Simulation summary

| compound | space group | functional | remark | result |
|---|---|---|---|---|
| PdNi | #99 | PBE | doubtful: it includes the strain energy of another functional's geometry | total energy with respect to the P4/mmm configuration with 22% unlike-atom pairs 1.486 meV per atom |
| HfK4CO6 | #44 | CHGNet 0.3.0 (machine-learned potential) | - | frequency of the lowest Γ-point optical mode (negative values denote imaginary frequencies) 48.82 cm^-1 |